compound; space group; case; theory; remark; result
Ir2LaSbSn; P4/nmm; (100)-oriented surface, film thickness 4.4 Å; r2SCAN meta-GGA; doubtful; electronic density of states near the Fermi level (within about 0.2 eV) 0.442 states/eV per atom
Ta3V2C5; I4/mmm; (110) surface, 8.7 Å film; r2SCAN meta-GGA; -; electronic density of states near the Fermi level (within about 0.2 eV) 0.529 states/eV per atom
GeNi2Zn2; -; thin (10-10)-oriented layer, approximately 14 Å thick, indexed in the ordered unit cell, with Pd on the outermost Ni sites; r2SCAN meta-GGA; -; electronic density of states near the Fermi level (within about 0.2 eV) 0.416 states/eV per atom
AuCuInY; -; thin (110)-oriented layer, about 10 Å thick, with cadmium in place of the outermost gold; HSE06 hybrid DFT; -; electronic density of states near the Fermi level (within about 0.2 eV) 0.444 states/eV per atom
Cu2GeTe3; Imm2; (010) surface, 18.8 Å film; HSE06 hybrid DFT; -; electronic density of states near the Fermi level (within about 0.2 eV) 0.067 states/eV per atom
Al5Co4Ir; Cmmm; (100)-oriented surface, film thickness 8.1 Å; HSE06 hybrid DFT; -; electronic density of states near the Fermi level (within about 0.2 eV) 0.284 states/eV per atom
Y5SiSe5; C2/m; (100) surface, 6.1 Å film; r2SCAN meta-GGA; -; electronic density of states near the Fermi level (within about 0.2 eV) 0.249 states/eV per atom
CoGa2; Fddd; (010) surface, 4.3 Å film; GGA-PBEsol; -; electronic density of states near the Fermi level (within about 0.2 eV) 0.818 states/eV per atom
GeHfTi; I4/mmm; (001)-oriented surface, film thickness 14.7 Å; r2SCAN+SOC; -; electronic density of states near the Fermi level (within about 0.2 eV) 0.826 states/eV per atom
L12 CrPt3; -; (311)-oriented surface, film thickness 4.7 Å; HSE06 hybrid DFT; -; "electronic density of states near the Fermi level (within about 0.2 eV) 0.504 states/eV per atom; degree of spin polarisation around EF 23.29 %"
Ru5ScV4; P4/mmm; (110)-oriented surface, film thickness 4.2 Å; r2SCAN meta-GGA; -; electronic density of states near the Fermi level (within about 0.2 eV) 0.867 states/eV per atom
Ba4InMg; P4/mmm; (110)-oriented surface, film thickness 6.0 Å; r2SCAN+SOC; doubtful; electronic density of states near the Fermi level (within about 0.2 eV) 1.139 states/eV per atom
CuErPb; P63mc; -; r2SCAN meta-GGA; -; "electronic density of states near the Fermi level (within about 0.2 eV) 2.013 states/eV per atom; degree of spin polarisation around EF -93.78 %; largest on-site spin moment 2.780 μ_B"
Cu3Pd2Y2; C2/m; (100)-oriented surface, film thickness 8.9 Å; r2SCAN meta-GGA; -; electronic density of states near the Fermi level (within about 0.2 eV) 0.502 states/eV per atom
NbPtSi; Pnma; (110)-oriented surface, film thickness 9.8 Å; GGA-PBEsol; -; electronic density of states near the Fermi level (within about 0.2 eV) 0.725 states/eV per atom
alpha-Li2IrO3; C2/m; (010) surface, 4.2 Å film; r2SCAN+rVV10; -; electronic density of states near the Fermi level (within about 0.2 eV) 0.648 states/eV per atom
AlCa6Zn; I4/mmm; (100)-oriented surface, film thickness 13.2 Å; WC; doubtful; electronic density of states near the Fermi level (within about 0.2 eV) 0.986 states/eV per atom
ThSe (thorium monoselenide); -; thin (110)-oriented layer, about 10 Å thick, with yttrium in place of the outermost thorium; HSE06 hybrid DFT; -; electronic density of states near the Fermi level (within about 0.2 eV) 0.460 states/eV per atom
In8Mg; I4/mmm; (001)-oriented surface, film thickness 9.8 Å; GGA-PBEsol; doubtful; electronic density of states near the Fermi level (within about 0.2 eV) 0.388 states/eV per atom
As2MoSc6; P-62m; -; WC; -; electronic density of states near the Fermi level (within about 0.2 eV) 0.727 states/eV per atom
IrScTi; P-62m; (10-10)-oriented surface, film thickness 9.4 Å; vdW-DF3-opt1; -; electronic density of states near the Fermi level (within about 0.2 eV) 1.340 states/eV per atom
NiRuSi; -; thin (001)-oriented layer, approximately 10 Å thick, indexed in the unit cell of the ordered structure; mBEEF; -; electronic density of states near the Fermi level (within about 0.2 eV) 0.864 states/eV per atom
La2O3-type uranium sesquinitride; -; (0001)-oriented surface, film thickness 17.0 Å; PBEsol+SOC; -; "electronic density of states near the Fermi level (within about 0.2 eV) 1.320 states/eV per atom; largest on-site spin moment 1.273 μ_B; largest single-atom μ_orb (magnitude) 1.298 μ_B"
CuInPt2; I4/mmm; (100)-oriented surface, film thickness 6.0 Å; r2SCAN meta-GGA; -; electronic density of states near the Fermi level (within about 0.2 eV) 0.355 states/eV per atom
CTiV; I-42d; (110)-oriented surface, film thickness 9.7 Å; WC; -; electronic density of states near the Fermi level (within about 0.2 eV) 0.955 states/eV per atom
anticotunnite magnesium silicide; -; (010)-oriented surface, film thickness 4.2 Å; DFT-LDA; -; electronic density of states near the Fermi level (within about 0.2 eV) 0.088 states/eV per atom
Y4CTe2; C2/m; (001) surface, 21.8 Å film; MS-PBEl; -; electronic density of states near the Fermi level (within about 0.2 eV) 0.592 states/eV per atom
AsBa2; Fm-3m; -; vdW-DF2; -; "electronic density of states near the Fermi level (within about 0.2 eV) 1.798 states/eV per atom; mean carrier speed at the Fermi energy 2.482 10⁵ m/s"
Be2Hf; P6/mmm; -; r2SCAN meta-GGA; -; "electronic density of states near the Fermi level (within about 0.2 eV) 0.487 states/eV per atom; mean carrier speed at the Fermi energy 5.563 10⁵ m/s"
NiPt2Ru3; P3m1; (11-20)-oriented surface, film thickness 5.4 Å; r2SCAN meta-GGA; -; electronic density of states near the Fermi level (within about 0.2 eV) 1.507 states/eV per atom
GeSi3W2; Amm2; (010)-oriented surface, film thickness 6.9 Å; GGA-PBEsol; doubtful; electronic density of states near the Fermi level (within about 0.2 eV) 0.650 states/eV per atom
AlNTaTi; P-6m2; -; GAM; -; electronic density of states near the Fermi level (within about 0.2 eV) 0.404 states/eV per atom